DFT results

At the DFT (PBEsol) level, orthorhombic Na2Pd3O4 in No. 71 (-1% [001] uniaxial strain) shows a frequency of the lowest Γ-point optical mode (negative values denote imaginary frequencies) of 77.00 cm^-1.
At the optPBE-vdW level, trigonal Sn3GeS2Se6 in No. 156 shows a frequency of the lowest Γ-point optical mode (negative values denote imaginary frequencies) of 11.66 cm^-1.
According to DFT (r2SCAN), orthorhombic Ca3CdO4 in No. 47 ((001) biaxial strain, ε = -1.5%) has a frequency of the lowest Γ-point optical mode (negative values denote imaginary frequencies) of 110.8 cm^-1, a ⟨ε∞⟩ of 3.926 and a directionally averaged long-wavelength refractive index of 1.982.
At the hybrid DFT (HSE06) level, trigonal AlB3P2As2 in No. 156 (biaxially strained by +2% in the (0001) plane, cell otherwise fixed) shows a frequency of the lowest Γ-point optical mode (negative values denote imaginary frequencies) of 75.69 cm^-1.
According to PET-MAD-S 1.6 (machine-learned potential), monoclinic Zr8AgAuIn2 in No. 12 ((001) biaxial strain, ε = +2%) (remark: doubtful: it relaxed to a cell whose proportions differ from the given one's by over 8%) has a frequency of the lowest Γ-point optical mode (negative values denote imaginary frequencies) of 49.03 cm^-1.
According to DFT (r2SCAN), rhombohedral In2Ga3Al2Sb7 in No. 160 has a frequency of the lowest Γ-point optical mode (negative values denote imaginary frequencies) of 24.89 cm^-1, a lattice thermal conductivity (κxx + κyy + κzz)/3 at 300 K of 12.34 W/m-K, a κ_lat ⊥ c at 300 K of 14.39 W/m-K, a c-axis lattice thermal conductivity at 300 K of 8.252 W/m-K and a mean phonon thermal conductivity κph at 300 K, excluding phonon-isotope scattering of 12.51 W/m-K.
According to r2SCAN+D3(BJ)-ATM, monoclinic Rb2AuCuSe2 in No. 12 has a frequency of the lowest Γ-point optical mode (negative values denote imaginary frequencies) of 25.64 cm^-1, a ⟨ε∞⟩ of 4.540 and a directionally averaged long-wavelength refractive index of 2.131.
According to DFT (PBEsol), rhombohedral Ag2Ni3In in No. 166 has a frequency of the lowest Γ-point optical mode (negative values denote imaginary frequencies) of 49.19 cm^-1, a phonon contribution to the c-axis resistivity at 300 K of 22.28 μΩ-cm, a λ of 0.283 and an electron MFP at 300 K of 5.688 nm.